DFT results

Task: estimate the vdW-DF2 result for InB4NAs4 (R3m, rhombohedral) (-2.4% biaxial strain in the (10-10) plane).
Answer: ΔE vs. the undeformed cell 15.54 meV/atom and average in-plane stress (tensile positive) -7.002 GPa

Q: What does GFN1-xTB (tight binding) give for rhombohedral graphite (carbon) (-1% uniaxial strain along [11-20])?
A: The ΔE vs. the undeformed cell is 2.907 meV/atom and the σ (uniaxial, tension positive) is -10.97 GPa.

Q: What does DFT (r2SCAN) give for Cd2Pb4Se5Te (P-3m1, trigonal) (+1.5% biaxial strain in the (0001) plane)?
A: The ΔE vs. the undeformed cell is 3.148 meV/atom and the average in-plane stress (tensile positive) is 1.182 GPa.

Task: estimate the GFN1-xTB (tight binding) result for Ga2Al2PAs3 (Fmm2) (-0.75% biaxial strain in the (001) plane).
Answer: ΔE vs. the undeformed cell 0.709 meV/atom and average in-plane stress (tensile positive) -0.686 GPa

Task: estimate the DFT (PBEsol) result for ZnMgCdSSe2 (Cc, monoclinic) (+0.75% uniaxial strain along [010]).
Answer: ΔE vs. the undeformed cell 0.229 meV/atom and σ (uniaxial, tension positive) 0.403 GPa

Q: What does PET-OMat-S+D3(BJ) (machine-learned potential) give for Al4InPAs4 (R3m, rhombohedral) (+2% biaxial strain in the (0001) plane)?
A: The ΔE vs. the undeformed cell is 8.415 meV/atom and the average in-plane stress (tensile positive) is 2.821 GPa.

Q: What does revM06 give for Cu2ZnGeTe4 (I-4) (-1.5% biaxial strain in the (001) plane)?
A: The ΔE vs. the undeformed cell is 3.062 meV/atom and the average in-plane stress (tensile positive) is -0.980 GPa.

Q: What does PET-OMat-S (machine-learned potential) give for C49 titanium disilicide (+1.5% uniaxial strain along [001])?
A: The ΔE vs. the undeformed cell is 2.158 meV/atom and the σ (uniaxial, tension positive) is 3.225 GPa.

Q: What does SevenNet-l3i5 (machine-learned potential) give for AlNiCoNb (F-43m, cubic) (-1% uniaxial strain along [111])?
A: The ΔE vs. the undeformed cell is -0.236 meV/atom and the σ (uniaxial, tension positive) is -1.132 GPa.

Q: What does DFT (PBEsol) give for SnAlMn (Pnma, orthorhombic) (+1.6% biaxial strain in the (001) plane, other dimensions held)?
A: The ΔE vs. the undeformed cell is 7.036 meV/atom and the average in-plane stress (tensile positive) is 4.457 GPa.

Task: estimate the rVV10 result for GaInSTe (P-3m1, trigonal) (-1.5% biaxial strain in the (0001) plane, other dimensions held).
Answer: ΔE vs. the undeformed cell 3.415 meV/atom and average in-plane stress (tensile positive) -1.283 GPa

Q: What does DFT (LDA) give for GeSi3 (R3m, rhombohedral) (+0.8% biaxial strain in the (0001) plane)?
A: The ΔE vs. the undeformed cell is 1.683 meV/atom and the average in-plane stress (tensile positive) is 1.612 GPa.